[DFT-r2SCAN] YPd₂Zn₄ in P4₂/mnm: electrons per atom (filled shells, Y 4d) = 2.3, band centre from the Fermi level (filled shells, Y 4d) = -2.65 eV, electrons per atom (filled shells, Pd 4d) = 9.5, band centre from the Fermi level (filled shells, Pd 4d) = -3.47 eV, electrons per atom (filled shells, Zn 3d) = 10, band centre from the Fermi level (filled shells, Zn 3d) = -7.50 eV
[DFT-r2SCAN] TaRh in P4/mmm: electrons per atom (filled shells, Ta 5d) = 3.9, band centre from the Fermi level (filled shells, Ta 5d) = -2.65 eV, electrons per atom (filled shells, Rh 4d) = 8.2, band centre from the Fermi level (filled shells, Rh 4d) = -3.16 eV
[r2SCAN+U] Ca2NiAsO6 in P21/m: electrons per atom (filled shells, Ni 3d) = 8.1, band centre from the valence band top (filled shells, Ni 3d) = -3.25 eV, electrons per atom (filled shells, As 4s) = 0.6, band centre from the valence band top (filled shells, As 4s) = -9.35 eV, electrons per atom (filled shells, As 4p) = 1.1, band centre from the valence band top (filled shells, As 4p) = -5.52 eV
[DFT-r2SCAN] MnPd₁₂Sn₃ in P4/mmm: electrons per atom (filled shells, Mn 3d) = 5.4, band centre from the Fermi level (filled shells, Mn 3d) = -2.88 eV, electrons per atom (filled shells, Pd 4d) = 9.4, band centre from the Fermi level (filled shells, Pd 4d) = -2.69 eV, electrons per atom (filled shells, Sn 5s) = 1.4, band centre from the Fermi level (filled shells, Sn 5s) = -7.58 eV
[DFT-r2SCAN] V₂Fe₅SiB₂ in P4/mbm: electrons per atom (filled shells, V 3d) = 3.8, band centre from the Fermi level (filled shells, V 3d) = -2.39 eV, electrons per atom (filled shells, Fe 3d) = 7.0, band centre from the Fermi level (filled shells, Fe 3d) = -2.21 eV, electrons per atom (filled shells, Si 3p) = 2.9, band centre from the Fermi level (filled shells, Si 3p) = -4.70 eV
[DFT-r2SCAN] NaBaBO₃ in C2/m: electrons per atom (filled shells, Ba 5p) = 5.9, band centre from the valence band top (filled shells, Ba 5p) = -10.61 eV, electrons per atom (filled shells, B 2p) = 1.1, band centre from the valence band top (filled shells, B 2p) = -3.81 eV, electrons per atom (filled shells, O 2p) = 5.1, band centre from the valence band top (filled shells, O 2p) = -2.17 eV
[DFT-r2SCAN] ordered Hf₁.₅Ti₁.₅In in Pmmm: electrons per atom (filled shells, In 5p) = 2.6, band centre from the Fermi level (filled shells, In 5p) = -2.68 eV
[DFT-r2SCAN] La₂Cu₃InGa₄ in P4̄m2: electrons per atom (filled shells, In 5s) = 0.9, band centre from the Fermi level (filled shells, In 5s) = -6.35 eV, electrons per atom (filled shells, In 5p) = 2.1, band centre from the Fermi level (filled shells, In 5p) = -3.40 eV, electrons per atom (filled shells, Ga 4s) = 1.2, band centre from the Fermi level (filled shells, Ga 4s) = -6.32 eV
[DFT-r2SCAN] CaYAg₂Ga₄ in Amm2: electrons per atom (filled shells, Ga 4p) = 2.5, band centre from the Fermi level (filled shells, Ga 4p) = -2.92 eV
[r2SCAN+rVV10] C26H36B10O8 in P-1: electrons per atom (filled shells, C 2p) = 2.8, band centre from the valence band top (filled shells, C 2p) = -4.54 eV, electrons per atom (filled shells, H 1s) = 0.8, band centre from the valence band top (filled shells, H 1s) = -4.23 eV, electrons per atom (filled shells, B 2p) = 2.2, band centre from the valence band top (filled shells, B 2p) = -3.71 eV
[r2SCAN+rVV10] C₁₀H₁₀BCl₃CuF₄N₂S₂ in P1̄: electrons per atom (filled shells, N 2p) = 3.3, band centre from the valence band top (filled shells, N 2p) = -6.99 eV, electrons per atom (filled shells, H 1s) = 0.6, band centre from the valence band top (filled shells, H 1s) = -6.82 eV, electrons per atom (filled shells, Cu 3d) = 9.4, band centre from the valence band top (filled shells, Cu 3d) = -1.96 eV
[DFT-r2SCAN] KBiMgF₆ in P3̄1c: electrons per atom (filled shells, K 3p) = 6.0, band centre from the valence band top (filled shells, K 3p) = -10.25 eV, electrons per atom (filled shells, Bi 6s) = 1.9, band centre from the valence band top (filled shells, Bi 6s) = -7.05 eV, electrons per atom (filled shells, Bi 6p) = 0.9, band centre from the valence band top (filled shells, Bi 6p) = -3.81 eV
[DFT-r2SCAN] HfTa₄Ru₅ in P4/mmm: electrons per atom (filled shells, Hf 5d) = 2.9, band centre from the Fermi level (filled shells, Hf 5d) = -3.24 eV, electrons per atom (filled shells, Ta 5d) = 3.8, band centre from the Fermi level (filled shells, Ta 5d) = -3.60 eV, electrons per atom (filled shells, Ru 4d) = 7.3, band centre from the Fermi level (filled shells, Ru 4d) = -3.45 eV
[r2SCAN+rVV10] BaAgBi₃ in Pmn2₁: electrons per atom (filled shells, Bi 6p) = 3.6, band centre from the Fermi level (filled shells, Bi 6p) = -2.43 eV
[DFT-r2SCAN] ThCo₂Ge₂ in I4/mmm: electrons per atom (filled shells, Th 6d) = 2.9, band centre from the Fermi level (filled shells, Th 6d) = -2.83 eV, electrons per atom (filled shells, Th 5f) = 0.5, band centre from the Fermi level (filled shells, Th 5f) = -1.78 eV, electrons per atom (filled shells, Co 3d) = 7.9, band centre from the Fermi level (filled shells, Co 3d) = -1.79 eV
[DFT-r2SCAN] Cu14AgGa in Amm2: electrons per atom (filled shells, Cu 3d) = 9.8, band centre from the Fermi level (filled shells, Cu 3d) = -3.01 eV, electrons per atom (filled shells, Ag 4d) = 9.8, band centre from the Fermi level (filled shells, Ag 4d) = -5.94 eV, electrons per atom (filled shells, Ga 4s) = 1.4, band centre from the Fermi level (filled shells, Ga 4s) = -7.32 eV
[r2SCAN+rVV10] RbCaICl₂ in P4/mmm: electrons per atom (filled shells, Rb 4p) = 6.0, band centre from the valence band top (filled shells, Rb 4p) = -9.43 eV, electrons per atom (filled shells, I 5p) = 5.7, band centre from the valence band top (filled shells, I 5p) = -0.67 eV, electrons per atom (filled shells, Cl 3p) = 5.8, band centre from the valence band top (filled shells, Cl 3p) = -1.40 eV
[DFT-r2SCAN] TlAg2VS4 in I-42m: electrons per atom (filled shells, Tl 6s) = 1.9, band centre from the valence band top (filled shells, Tl 6s) = -4.60 eV, electrons per atom (filled shells, Tl 6p) = 0.9, electrons per atom (filled shells, Ag 4d) = 9.8, band centre from the valence band top (filled shells, Ag 4d) = -3.72 eV, electrons per atom (filled shells, V 3d) = 3.7
[DFT-r2SCAN] Y₂CoPt₃Ga₄ in P4̄m2: electrons per atom (filled shells, Ga 4s) = 1.2, band centre from the Fermi level (filled shells, Ga 4s) = -7.06 eV, electrons per atom (filled shells, Ga 4p) = 2.3, band centre from the Fermi level (filled shells, Ga 4p) = -3.43 eV
[r2SCAN+rVV10] Hf₂Te₃ in P2₁/m: electrons per atom (filled shells, Hf 5d) = 3.1, band centre from the Fermi level (filled shells, Hf 5d) = -3.01 eV, electrons per atom (filled shells, Te 5s) = 1.7, band centre from the Fermi level (filled shells, Te 5s) = -12.06 eV, electrons per atom (filled shells, Te 5p) = 4.4, band centre from the Fermi level (filled shells, Te 5p) = -3.71 eV
[r2SCAN+U] La₅Mo₄O₁₆ in P1: electrons per atom (filled shells, La 5d) = 1.1, band centre from the valence band top (filled shells, La 5d) = -4.44 eV, electrons per atom (filled shells, La 4f) = 0.2, band centre from the valence band top (filled shells, La 4f) = -3.40 eV, electrons per atom (filled shells, Mo 4d) = 3.7, band centre from the valence band top (filled shells, Mo 4d) = -4.33 eV
[DFT-r2SCAN] Ca₇CrN₆ in Pbcn: electrons per atom (filled shells, Cr 3d) = 4.3, band centre from the valence band top (filled shells, Cr 3d) = -3.57 eV, electrons per atom (filled shells, N 2p) = 4.7, band centre from the valence band top (filled shells, N 2p) = -3.02 eV
[DFT-r2SCAN] LiMnTeO₆ in P312: electrons per atom (filled shells, Mn 3d) = 4.8, band centre from the Fermi level (filled shells, Mn 3d) = -3.36 eV, electrons per atom (filled shells, Te 5s) = 0.7, band centre from the Fermi level (filled shells, Te 5s) = -9.30 eV, electrons per atom (filled shells, Te 5p) = 1.2, band centre from the Fermi level (filled shells, Te 5p) = -5.42 eV
[r2SCAN+rVV10] La3SnTe2 in C2/c: electrons per atom (filled shells, Sn 5p) = 3.0, band centre from the Fermi level (filled shells, Sn 5p) = -1.45 eV, electrons per atom (filled shells, Te 5s) = 1.6, band centre from the Fermi level (filled shells, Te 5s) = -12.02 eV, electrons per atom (filled shells, Te 5p) = 4.4, band centre from the Fermi level (filled shells, Te 5p) = -3.75 eV
[DFT-r2SCAN] BaNi₂Sn₂ in C2/m: electrons per atom (filled shells, Sn 5p) = 3.2, band centre from the Fermi level (filled shells, Sn 5p) = -2.59 eV
[r2SCAN+rVV10] Ba₆AsSe₂Br₃ in C2/m: electrons per atom (filled shells, Se 4p) = 5.4, band centre from the Fermi level (filled shells, Se 4p) = -3.88 eV, electrons per atom (filled shells, Br 4p) = 5.8, band centre from the Fermi level (filled shells, Br 4p) = -6.22 eV
[r2SCAN+rVV10] Cs₂RbCd₂Cl₇ in I4/mmm: electrons per atom (filled shells, Cl 3p) = 5.7, band centre from the valence band top (filled shells, Cl 3p) = -1.18 eV
[DFT-r2SCAN] Ba₃SrZn₂W₂O₁₂ in R3m: electrons per atom (filled shells, Ba 5p) = 5.9, band centre from the valence band top (filled shells, Ba 5p) = -10.28 eV, electrons per atom (filled shells, Zn 3d) = 9.9, band centre from the valence band top (filled shells, Zn 3d) = -4.16 eV, electrons per atom (filled shells, W 5d) = 3.1, band centre from the valence band top (filled shells, W 5d) = -4.07 eV
[r2SCAN+rVV10] Sc3CF3 in R-3: electrons per atom (filled shells, Sc 3d) = 1.6, band centre from the Fermi level (filled shells, Sc 3d) = -3.65 eV, electrons per atom (filled shells, C 2p) = 3.5, band centre from the Fermi level (filled shells, C 2p) = -3.18 eV, electrons per atom (filled shells, F 2p) = 5.6, band centre from the Fermi level (filled shells, F 2p) = -8.36 eV
[r2SCAN+rVV10] C₉H₄N₃OSTl in P2₁/c: electrons per atom (filled shells, O 2p) = 4.4, band centre from the valence band top (filled shells, O 2p) = -3.64 eV, electrons per atom (filled shells, N 2p) = 3.3, band centre from the valence band top (filled shells, N 2p) = -4.27 eV, electrons per atom (filled shells, H 1s) = 0.7, band centre from the valence band top (filled shells, H 1s) = -6.18 eV
[DFT-r2SCAN] Nb₃B₂ in P4/mbm: electrons per atom (filled shells, Nb 4d) = 4.1, band centre from the Fermi level (filled shells, Nb 4d) = -2.46 eV, electrons per atom (filled shells, B 2p) = 2.5, band centre from the Fermi level (filled shells, B 2p) = -3.31 eV
[DFT-r2SCAN] Bi₂AuO₅ in P4/ncc: electrons per atom (filled shells, O 2p) = 4.9, band centre from the Fermi level (filled shells, O 2p) = -3.10 eV